Crystal; Symmetry; Case; Method; Remark; Result
aluminum at the Σ13 (320)[001] symmetric tilt boundary of face-centered cubic Cu; -; 0.69 nm² per solute atom; GGA-PBEsol; only its sign in r2SCAN was checked against measurements; change in ideal work of separation per segregant atom, Rice-Wang thermodynamic model, segregant at its most favourable site on either fracture surface (negative if embrittling) 0.14 eV
tetragonal P4mm PbTiO3(001) ferroelectric capacitor with Pt(001) electrodes under short-circuit boundary conditions; -; 16 cation planes thick, ending in TiO2 below and PbO above, fcc Pt strained to fit the film, abrupt single-domain model, at the bottom electrode; RPBE on r2SCAN+rVV10 geometries; "the same calculation in r2SCAN+rVV10 missed its lab check; a band edge is near the Fermi level in r2SCAN+rVV10, so carriers may spill into the film; includes any change in the interface's bonding"; ferroelectric modulation of the electron barrier height (polarisation away from minus towards the electrode) 0.87 eV
loss of F⁻ from SiF3Br on gas-phase electron attachment to leave neutral SiF2Br; -; -; CCSD(T)//ωB97X-D3(BJ); not checked against measurements; thermochemical threshold at 0 K 3.55 eV
ZrO2:Sm (Pca2₁, 18.8% cation-site substitution, 4.69% of O sites vacant for charge balance); -; zero stress, single Zr26Sm6O61 SQS, homogeneous polarization switching via the tetragonal phase; r2SCAN+rVV10; "not checked against measurements; the polar phase is strongly distorted; the reversed state isn't stable"; barrier to the t-phase 0.6 meV per formula unit
elementary step Ti(NH)Br3* → TiBr3* + NH* on TiN(100) with mixed N/Ti termination; -; -; r2SCAN+rVV10//rev-vdW-DF2; the same calculation in rev-vdW-DF2 missed its lab check; activation energy from the adsorbed reactant 2.76 eV
zinc-blende GaAs; F-43m; niobium at the gallium position, neutral defect with 2 unpaired electrons, concentration 1 × 10²⁰ cm⁻³; r2SCAN + T-matrix and Boltzmann transport; "this method missed its lab check; leaves out scattering by the defect's spin or reorientation"; "⟨τph-def⁻¹⟩ at 0.5 THz 0.028 ns⁻¹; ⟨τph-def⁻¹⟩ at 1 THz 0.55 ns⁻¹; ⟨τph-def⁻¹⟩ at 1.5 THz 4.4 ns⁻¹; ⟨τph-def⁻¹⟩ at 2 THz 39 ns⁻¹; ⟨τph-def⁻¹⟩ at 3 THz 26 ns⁻¹; ⟨τph-def⁻¹⟩ at 4 THz 2.8 ns⁻¹"
dissociation of adsorbed SiClN(C(CH3)(NCH(CH3)2))(CH(CH3)2) into adsorbed iPr-amd and adsorbed SiCl on Ni/Si-terminated NiSi(111); -; iPr-amd: N,N'-diisopropylacetamidinate; harmonic transition-state theory on optB88-vdW//rev-vdW-DF2; the same calculation in rev-vdW-DF2 missed its lab check on barriers; log10 of the reverse reaction rate per site in s⁻¹ at unit coverages and 300 °C 0.1
the gas-phase dissociation Si2 → Si + Si; -; parent molecule: disilicon; CCSD(T)//ωB97X-D3(BJ); not checked against measurements; BDE at 0 K 3.21 eV
reaction MoH2(EtCp)2* → MoH(EtCp)2* + H* on Mo(110); -; -; r2SCAN+rVV10//rev-vdW-DF2; "the same calculation in rev-vdW-DF2 missed its lab check; it probably has a faster way to split"; "activation energy from the adsorbed reactant 0.18 eV; transition-state energy referenced to the vapor-phase reactant -5.05 eV"
Sc in place of Ga paired with O in place of N at the 180° domain wall on (21-30) in wurtzite GaN; -; an IDB* with a kink every 2½ cells, whose step moves those kinks, charge +1, defect at (0.333, 0.667, 0) and (-0.333, 0.333, 0) of the non-polar parent's cell, one defect per 87 Å² of wall; r2SCAN+rVV10; -; "min. Sc bond length (most stable DW site) 2.01 Å; QB(Sc), lowest-energy site at the wall 1.92 e; min. O bond length (most stable DW site) 1.95 Å; QB(O), lowest-energy site at the wall -1.38 e; shortest Sc bond length in the preferred domain 2.03 Å; net atomic charge of Sc from Bader analysis, preferred domain 1.92 e"
amorphous InGaZnO4 (cooled at 270 K/ps); -; Zn atom (bonded to 4 O at 1.89 to 2.12 Å), defect-free, quenched sample 4; LAK on r2SCAN geometries; "such values missed their lab check; a learned potential made the glass"; QCC C_Q for Zn-67 27.5 MHz
intermetallic Ca3Ga5; Cmcm; r2SCAN-optimized geometry with lattice parameters a < b < c; LAK + Boltzmann transport with a constant relaxation time; "the same calculation in r2SCAN missed its lab check on Hall coefficients for a constant mean free path; so anisotropic that a polycrystal's value can lie far from the mean"; "ordinary Hall coefficient R0 at 295 K in a weak field parallel to a (negative for electron-like carriers) -4.14 ×10⁻¹⁰ m³/C; ordinary Hall coefficient R0 at 295 K in a weak field parallel to b (negative for electron-like carriers) 7.08 ×10⁻¹⁰ m³/C; ordinary weak-field Hall coefficient at 295 K with the field along the c axis (negative for electron-like carriers) 11.0 ×10⁻¹⁰ m³/C; direction-averaged initial slope dρ_H/dB of the ordinary Hall resistivity at 295 K (negative if electron-like) 4.64 ×10⁻¹⁰ m³/C"
loss of H⁻ from Si(O)H on gas-phase electron attachment to leave neutral SiO; -; -; B2GP-PLYP-D3(BJ)//ωB97X-D3(BJ); not checked against measurements; thermochemical threshold at 0 K 0.39 eV
a shorted capacitor of polar (Pca21) Hf0.5Zr0.5O2 (111) between Ru(0001) electrodes; -; 6 cation planes thick, ordered alloy, hcp Ru strained to fit the film, abrupt single-domain model, polarization counted from cubic fluorite, with 1/2 H added for each outermost cation at its top interface, polarized toward the top interface; r2SCAN+rVV10; "not checked against measurements; includes any change in the interface's reconstruction"; energy change from the stoichiometric interface (relative to H2 at 0 K, uncorrected) -0.61 eV per H added
wurtzite GaN; P6_3mc; nitrogen-on-gallium antisite, most stable geometry for each charge state; r²SCAN; not checked against measurements; "(0/+1) donor level above the valence band 1.35 eV; pressure coefficient of the (+1/0) transition level relative to the valence band maximum 10 meV/GPa; pressure coefficient of the (+1/0) transition level relative to the conduction band, as depth below the CBM 26 meV/GPa"
Si2H6 on dried a-SiO2, free OH density 1.4 × 10¹⁴ cm⁻², with strained, exposed Si; -; coverage 0.69 per nm², reacted: split into Si2H5 (on O) and H (on Si), 1 Si-H bond opened; RPBE-D3//r2SCAN+rVV10; "the same calculation in r2SCAN+rVV10 missed its lab check; one small patch, and a learned potential made the glass; the surface is metastable, as it has a lower form; other products may be lower"; energy of reactive adsorption from the gas phase, negative for exothermic adsorption -2.44 eV
2H-WS2; P6_3/mmc; manganese at the tungsten position, chemical potentials referenced to the elemental phases; r2SCAN+rVV10 with HSE06 band edges; not checked against measurements; "formation energy for EF in the middle of the band gap 1.99 eV; favoured charge state with the Fermi energy at the middle of the band gap 0.00 e"
elementary step CH3C(C)C(CH2)CH2* + * → CH3C(C)C(CH)CH2* + H* on Ru(10-15); -; -; optB88-vdW//rev-vdW-DF2; not checked against measurements; reaction energy at infinite separation of the adsorbed species 0.42 eV
interstitial H near the interface of pseudomorphic Al0.25Ga0.75N on GaN(0001); -; 5.2 Å into the Al0.25Ga0.75N from interface 2, the N face, (000-1), of GaN against Al0.25Ga0.75N, bonded to 1 Ga + 1 N at charge +1, bonded to 3 Ga at charge -1; HSE06; "one site in one model; a metastable level; this method missed its lab check"; "ε(0/-1) − E_VBM, GaN 1.87 eV; EC − Et (0/-1, GaN) 1.34 eV; ε(0/-1) − E_VBM, Al0.25Ga0.75N 2.13 eV; EC − Et (0/-1, Al0.25Ga0.75N) 1.58 eV"
interstitial H in amorphous In-Ga-Zn oxide (In:Ga:Zn = 5:1:3); -; charge -1, as a hydroxyl whose O is bonded to Zn at 2.02 Å, In at 2.17 Å, In at 2.54 Å, with the next O 1.63 Å from H; r²SCAN; "a learned potential made the glass; this method's wavenumbers just missed their lab check"; "O-H stretching frequency in the harmonic approximation 2903 1/cm; r(O–H) 1.007 Å; q_Bader(H) 0.62 e"
SiO2 (amorphous, Si:OH = 6:1, model formula Si36O75H6); -; reaction Si-O + H2O → Si-OH + H-O of one molecule with one Si-O bond, at the bond site of the lowest-energy saddle point identified; r2SCAN+rVV10; "barely checked against measurements; the glass is a bond-switching model; probably about 0.2 eV too low, to judge by coupled cluster on molecules"; ΔE‡ relative to the molecule's lowest minimum beside the bond 0.74 eV
bare alpha-Al2O3 (0001); -; "F atom (bonded to Al of the surface; F-surface Al 1.64 Å) of reacted MoF6 (split into F4Mo (on Al and O) and 2 × F (on Al)), coverage = 0.73/nm2"; PBEsol ΔSCF on r2SCAN+rVV10 geometries; "not checked against measurements; other products may be lower"; F 1s core-level shift (CLS) from the line of F bound to Mo in gas-phase MoF6 -3.63 eV
gas-phase PF3⁺ formation via e⁻ + Mo(CO)2(PF3) → Mo(CO)2 + PF3⁺ + 2e⁻; -; -; ωB97M-V//ωB97X-D3(BJ); "not checked against measurements; a ground state's spin is unsure"; thermochemical threshold at 0 K 13.71 eV
a free-standing (001) film of 6 cation layers cut from monoclinic (P21/c) Hf0.5Zr0.5O2; -; Hf and Zr in alternate planes, with 1 HF taken up on each face per 27 Å² cell; one-shot HSE06 on r2SCAN+rVV10 orbitals and geometries; "not checked against measurements; sensitive to the arrangement of H"; IE shift vs. bare film (from bulk Ev, avg. of both faces) 0.15 eV